When W2Mo (I4/mmm) is calculated with r²SCAN, the resistivity times mean free path along worst axis is 8.40 ×10⁻¹⁶ Ω m².
When CrAm3N5 (I4/mcm) is calculated with r²SCAN, the volume is 13.2 Å³ per atom.
We ran r²SCAN on GdTa4O12 (Pm) and found that its energy of formation is -3.06 eV per atom.
When AgNiFeF6 (P-31c) is calculated with r2SCAN+U, the nearest neighbours (Fe–F) is 1.95 Å, the nearest neighbours (Ni–F) is 2.01 Å and the nearest neighbours (Ag–F) is 2.45 Å.
We ran r²SCAN on LiAcIr2Ga2 (P-3m1) and found that its states at the Fermi level is 0.33 per eV per atom.
When K2Co(H2P2O7)2·2H2O (P-1) is calculated with r2SCAN+U, the site moments (Co) is 2.66 μB.
We ran r2SCAN+rVV10 on Te2BrCl (C2/m) and found that its electron density of states mass is 0.75 m_e, its effective density of conduction states at 300 K is 1.6e+19 per cm³, its distance to the next conduction band is 0.44 eV, its hole mass is 1.6 m_e, its hole density of states mass is 1.7 m_e and its effective density of valence states at 300 K is 5.4e+19 per cm³.
When PrRuGe (P4/nmm) is calculated with r²SCAN, the plasma frequency is 3.25 eV, the rms Fermi velocity is 3.45 ×10⁵ m/s, the resistivity times mean free path is 16.9 ×10⁻¹⁶ Ω m², the lowest plasma frequency is 3.14 eV, the highest plasma frequency is 3.46 eV and the resistivity times mean free path along best axis is 15.6 ×10⁻¹⁶ Ω m².